First-principles data

Crystal & Case & Method & Remark & Level depth E$_{C}$ − ε(+1/-1) with each charge at its own most stable site (charge -1 limited to the hydride form) [eV] & Energy separation E$_{C}$ − E$_{T}$ for the +1/-1 transition between the lowest-energy sites of the two charge states [eV] \\
\hline
H interstitial in an amorphous In-Ga mixed oxide (In:Ga = 2:1 by moles of metal) & 180-atom model no. 7 & HSE06 (relaxed in HSE06) & a learned potential made the glass; not checked against measurements; the RPA puts such levels lower in energy & -1.12 & -0.99 \\